According to r2SCAN, the tetragonal ordered CuIn0.5Al0.5S2 (100) surface (I-42m, No. 121) (slab thickness = 5.4 Å) has a computed smallest direct gap of 1.508 eV.

According to AM05, a neutral Zn interstitial in Sr2Zn3Al4Si (P-4m2) (30-atom cell) has a density of states within about 0.4 eV of the Fermi level of 0.317 states/eV per atom.

According to revTPSS, rhombohedral BaSr2Si3O9 (R3m, No. 160) has a mean electron mass of 0.42 electron masses.

At the PBEsol level, Mg2Rh2Zn (P4/mbm) shows a density of states within about 0.4 eV of the Fermi level of 0.559 states/eV per atom.

According to N12, the rhombohedral ScInTe2 (11-20) surface (R-3m, No. 166) (slab thickness = 10.4 Å) (remark: doubtful: it includes the strain energy of another functional's geometry) has a surface energy of 0.39 J/m².

According to HSE06, neutral Co_i in monoclinic Y4Co4Ga (C2/m, No. 12) (27 atoms per supercell) has a density of states within about 0.4 eV of the Fermi level of 0.517 states/eV per atom.

At the SevenNet-l3i5 (machine-learned potential) level, tetragonal Hf2ZrC3 (I4/mmm, No. 139) shows an energy of formation of -0.95 eV per atom.

At the r2SCAN level, the (010) surface of IrIn2BiO8 (Cmmm) (10.4 Å film) (remark: not the ground state) shows an electron affinity of 6.34 eV.

At the r2SCAN level, the rhombohedral Ta2Nb5 (0001) surface (R-3m, No. 166) (slab thickness = 13.3 Å) shows a surface energy of 2.86 J/m².

According to HSEsol, PdF4 (I41md) has a computed band gap of 3.00 eV.

At the HSE06 level, the monoclinic MgCd2STe2 (010) surface (Cm, No. 8) (slab thickness = 8.8 Å) shows a mean distance to the nearest neighbour of 2.565 Å, a distance between the film's outermost nuclei of 7.367 Å and a shortest distance between two atoms of 2.369 Å.

At the r2SCAN level, Cu substituting for Co in Co3Si (P63/mmc) (1 in 18) shows a density of states within about 0.4 eV of the Fermi level of 1.077 states/eV per atom.